First-principles data

Formula & System & Theory & Remark & Result \\
\hline
diffusive transport of oxygen along the Σ5[001](310) symmetric tilt GB in niobium (bcc) & - & DFT (PBEsol) & the same calculation in r2SCAN missed its lab check & Q = E_f + Em along [001] (E_f = 0 if no defect must form) 0.42 eV; Q = E_f + Em along [13̄0] (E_f = 0 if no defect must form) 0.42 eV; activation energy difference relative to bulk diffusion, along the easiest direction -0.66 eV; segregation-corrected activation energy difference, Qgb + E_seg − Q_bulk (easiest direction) -0.87 eV \\
migration of boron in the plane of the coincidence interface between Rh(111) and the Ti-terminated (111) face of TiN & commensurate 16:13 interface supercell, rotated 13.9°, TiN strained -0.4%/-0.4% & DFT (PBEsol) & the same calculation in r2SCAN missed its lab check; an idealized interface & Q = E_f + Em along [1̄01] (E_f = 0 if no defect must form) 2.03 eV; Q = E_f + Em along [12̄1] (E_f = 0 if no defect must form) 2.03 eV; activation energy difference relative to bulk diffusion, along the easiest direction -0.28 eV; segregation-corrected activation energy difference, Qgb + E_seg − Q_bulk (easiest direction) -0.60 eV \\
Zn diffusion along the Σ11 symmetric tilt grain boundary of fcc Cu with boundary plane (113) and tilt axis [11̄0] & - & RPBE & the same calculation in r2SCAN missed its lab check & Q = E_f + Em along [11̄0] (E_f = 0 if no defect must form) 1.09 eV; Q = E_f + Em along [332̄] (E_f = 0 if no defect must form) 1.52 eV; activation energy difference relative to bulk diffusion, along the easiest direction -0.55 eV; segregation-corrected activation energy difference, Qgb + E_seg − Q_bulk (easiest direction) -0.62 eV \\
Ru diffusion along the Ir Σ5(001) twist GB (fcc) & - & DFT (PBEsol) & the same calculation in r2SCAN missed its lab check & Q = E_f + Em along [310] (E_f = 0 if no defect must form) 2.98 eV; Q = E_f + Em along [1̄30] (E_f = 0 if no defect must form) 3.00 eV \\
grain-boundary diffusion of F in the Σ9 (114)[11̄0] symmetric tilt boundary of bcc W & - & DFT (r2SCAN) & this method missed its lab check & Q = E_f + Em along [11̄0] (E_f = 0 if no defect must form) 0.92 eV; Q = E_f + Em along [221̄] (E_f = 0 if no defect must form) 3.88 eV; activation energy difference relative to bulk diffusion, along the easiest direction -0.03 eV; segregation-corrected activation energy difference, Qgb + E_seg − Q_bulk (easiest direction) -3.51 eV \\
interfacial diffusion of Ti at the Ir(111)/α-quartz SiO₂(0001) coincidence interface with O termination & commensurate 13:4 interface supercell, rotated 13.9°, SiO₂ strained -0.4%/-0.4% & DFT (PBEsol) & the same calculation in r2SCAN missed its lab check; an idealized interface & Q = E_f + Em along [1̄01] (E_f = 0 if no defect must form) 1.96 eV; Q = E_f + Em along [12̄1] (E_f = 0 if no defect must form) 1.96 eV; activation energy difference relative to bulk diffusion, along the easiest direction -2.84 eV; segregation-corrected activation energy difference, Qgb + E_seg − Q_bulk (easiest direction) -5.35 eV \\
volume diffusion of Co in fcc Rh & - & RPBE & the same calculation in r2SCAN missed its lab check & Qd, including any defect formation 3.21 eV \\
B migration in bulk Ru & - & DFT (PBEsol) & the same calculation in r2SCAN missed its lab check & Qd, including any defect formation 1.81 eV \\
N migration in bulk Mo & - & RPBE & the same calculation in r2SCAN missed its lab check & Qd, including any defect formation 0.68 eV \\
N interface diffusion at the Rh(111) ∥ TaN(0001) CSL interface (WC-type TaN, Ta termination) & commensurate 16:13 interface supercell, rotated 13.9°, TaN strained 1.5%/1.5% & RPBE & the same calculation in r2SCAN missed its lab check; an idealized interface & Q = E_f + Em along [1̄01] (E_f = 0 if no defect must form) 1.86 eV; Q = E_f + Em along [12̄1] (E_f = 0 if no defect must form) 1.86 eV; activation energy difference relative to bulk diffusion, along the easiest direction 0.72 eV; segregation-corrected activation energy difference, Qgb + E_seg − Q_bulk (easiest direction) -1.37 eV \\
W diffusion along the coincidence interface of Mo(110) with Ta-terminated WC-type TaN(0001) & matched at 15:14 surface cells, rotated by 0.4°, TaN strained by 1.4% and -0.7% & DFT (r2SCAN) & this method missed its lab check; an idealized interface & Q = E_f + Em along [1̄11] (E_f = 0 if no defect must form) 4.79 eV; Q = E_f + Em along [11̄2] (E_f = 0 if no defect must form) 4.40 eV; activation energy difference relative to bulk diffusion, along the easiest direction -0.31 eV; segregation-corrected activation energy difference, Qgb + E_seg − Q_bulk (easiest direction) -0.32 eV \\
F diffusion along the coincidence interface of Cu(111) with N-terminated WC-type TaN(0001) & matched at 4:3 surface cells, rotated by 30°, TaN strained by -0.6% and -0.6% & DFT (r2SCAN) & this method missed its lab check; an idealized interface & Q = E_f + Em along [1̄01] (E_f = 0 if no defect must form) 0.81 eV; Q = E_f + Em along [12̄1] (E_f = 0 if no defect must form) 0.81 eV \\
Cl diffusion along the coincidence interface of Cu(111) with two sheets of 2H-MoS2 & matched at 19:12 surface cells, rotated by 6.6°, MoS2 strained by -0.2% and -0.2% & r2SCAN+rVV10 & the same calculation in r2SCAN missed its lab check; an idealized interface & Q = E_f + Em along [1̄01] (E_f = 0 if no defect must form) 1.14 eV; Q = E_f + Em along [12̄1] (E_f = 0 if no defect must form) 1.14 eV; activation energy difference relative to bulk diffusion, along the easiest direction -0.42 eV; segregation-corrected activation energy difference, Qgb + E_seg − Q_bulk (easiest direction) -1.97 eV \\
S grain-boundary diffusion in fcc Au along the Σ5 (310)[001] symmetric tilt boundary & - & DFT (PBEsol) & the same calculation in r2SCAN missed its lab check; may depend on the cell's width & Q = E_f + Em along [13̄0] (E_f = 0 if no defect must form) 0.98 eV; activation energy difference relative to bulk diffusion, along the easiest direction -0.16 eV; segregation-corrected activation energy difference, Qgb + E_seg − Q_bulk (easiest direction) -1.12 eV \\
Si diffusion along the coincidence interface of Ir(111) with N-terminated TiN(111) & matched at 16:13 surface cells, rotated by 13.9°, TiN strained by 0.8% and 0.8% & DFT (PBEsol) & the same calculation in r2SCAN missed its lab check; an idealized interface & Q = E_f + Em along [1̄01] (E_f = 0 if no defect must form) 1.62 eV; Q = E_f + Em along [12̄1] (E_f = 0 if no defect must form) 1.62 eV; activation energy difference relative to bulk diffusion, along the easiest direction -1.98 eV; segregation-corrected activation energy difference, Qgb + E_seg − Q_bulk (easiest direction) -3.32 eV \\
P diffusion along the coincidence interface of Ru(0001) with O-terminated α-quartz SiO2(0001) & matched at 13:4 surface cells, rotated by 13.9°, SiO2 strained by -0.9% and -0.9% & DFT (PBEsol) & the same calculation in r2SCAN missed its lab check; an idealized interface & Q = E_f + Em along [21̄1̄0] (E_f = 0 if no defect must form) 2.59 eV; Q = E_f + Em along [011̄0] (E_f = 0 if no defect must form) 2.59 eV; activation energy difference relative to bulk diffusion, along the easiest direction -1.37 eV; segregation-corrected activation energy difference, Qgb + E_seg − Q_bulk (easiest direction) -3.23 eV \\
Zr diffusion along the coincident-site Mo(110)/TiN(111) heterointerface (Ti-terminated TiN) & commensurate 14:13 interface supercell, rotated 0.8°, TiN strained 0.2%/-2.7% & DFT (PBEsol) & the same calculation in r2SCAN missed its lab check; an idealized interface & Q = E_f + Em along [1̄11] (E_f = 0 if no defect must form) 4.19 eV; Q = E_f + Em along [11̄2] (E_f = 0 if no defect must form) 4.19 eV; activation energy difference relative to bulk diffusion, along the easiest direction 0.01 eV; segregation-corrected activation energy difference, Qgb + E_seg − Q_bulk (easiest direction) 0.13 eV \\
O diffusion along the coincident-site Ru(0001)/TiN(111) heterointerface (N-terminated TiN) & commensurate 16:13 interface supercell, rotated 13.9°, TiN strained 0.3%/0.3% & DFT (PBEsol) & the same calculation in r2SCAN missed its lab check; an idealized interface; some host atoms leave their sites in the lowest form & Q = E_f + Em along [21̄1̄0] (E_f = 0 if no defect must form) 2.77 eV; Q = E_f + Em along [011̄0] (E_f = 0 if no defect must form) 2.77 eV; activation energy difference relative to bulk diffusion, along the easiest direction 1.74 eV; segregation-corrected activation energy difference, Qgb + E_seg − Q_bulk (easiest direction) -0.22 eV \\
Cl diffusion along the coincidence interface of W(001) with TiN(001) & commensurate 8:9 interface supercell, rotated 45°, TiN strained -0.2%/-0.2% & RPBE & the same calculation in r2SCAN missed its lab check; an idealized interface & Q = E_f + Em along [010] (E_f = 0 if no defect must form) 2.77 eV \\
Cu diffusion along the coincidence interface of Ru(0001) with Al-terminated α-Al2O3(0001) & commensurate 3:1 interface supercell, rotated 30°, Al₂O₃ strained -1.6%/-1.6% & DFT (r2SCAN) & this method missed its lab check; an idealized interface; the cell's two interfaces act on each other across the thin layer & Q = E_f + Em along [21̄1̄0] (E_f = 0 if no defect must form) 3.46 eV; Q = E_f + Em along [011̄0] (E_f = 0 if no defect must form) 3.46 eV \\